Sr<sub>6</sub>ZrO<sub>8</sub> (Fm-3m, cubic) (T = 300 K) was studied in r2SCAN meta-GGA, where its frequency below which heat is carried (50%) equals 52 cm-1 and its frequency below which heat is carried (90%) equals 152 cm-1. Within r2SCAN meta-GGA, LiSrAlF6 (P-31c) (at 300 K) is found to have a frequency below which heat is carried (50%) of 49 cm-1 and a frequency below which heat is carried (90%) of 130 cm-1. Tl2B2Se7 (C2/c) (at 300 K) was studied in r2SCAN+rVV10, where its frequency below which heat is carried (50%) equals 19 cm-1 and its frequency below which heat is carried (90%) equals 102 cm-1. Within r2SCAN meta-GGA, Ca<sub>3</sub>RuO<sub>6</sub> (P2<sub>1</sub>/c, monoclinic) (T = 300 K) is found to have a frequency below which heat is carried (50%) of 64 cm-1 and a frequency below which heat is carried (90%) of 205 cm-1. Na<sub>3</sub>Sr<sub>2</sub>TaO<sub>6</sub> (C2/m, monoclinic) (T = 600 K) was studied in r2SCAN meta-GGA, where its frequency below which heat is carried (50%) equals 48 cm-1 and its frequency below which heat is carried (90%) equals 163 cm-1. Within r2SCAN meta-GGA, lithium lutetium fluoride (I4<sub>1</sub>/a, tetragonal) (T = 600 K) is found to have a frequency below which heat is carried (50%) of 46 cm-1 and a frequency below which heat is carried (90%) of 235 cm-1. Within r2SCAN+rVV10, Pd<sub>3</sub>V<sub>2</sub>S<sub>8</sub> (P-3m1, trigonal) (T = 600 K) is found to have a frequency below which heat is carried (50%) of 29 cm-1 and a frequency below which heat is carried (90%) of 102 cm-1. wurtzite cadmium oxide (T = 300 K) was studied in r2SCAN meta-GGA, where its frequency below which heat is carried (50%) equals 59 cm-1 and its frequency below which heat is carried (90%) equals 128 cm-1. Ba2Cu2US5 (barium copper uranium sulfide) (C2/m, monoclinic) (absolute temperature 300 K) was studied in r2SCAN meta-GGA, where its frequency below which heat is carried (50%) equals 40 cm-1 and its frequency below which heat is carried (90%) equals 84 cm-1. Within r2SCAN+rVV10, MoSeS (P-6m2) (at 600 K) is found to have a frequency below which heat is carried (50%) of 90 cm-1 and a frequency below which heat is carried (90%) of 153 cm-1. B<sub>2</sub>AsP (I-42d, tetragonal) (T = 600 K) was studied in r2SCAN meta-GGA, where its frequency below which heat is carried (50%) equals 139 cm-1 and its frequency below which heat is carried (90%) equals 202 cm-1. Within r2SCAN+rVV10, La2Hf2O5Te2 (I4/mmm) (at 300 K) is found to have a frequency below which heat is carried (50%) of 53 cm-1 and a frequency below which heat is carried (90%) of 177 cm-1.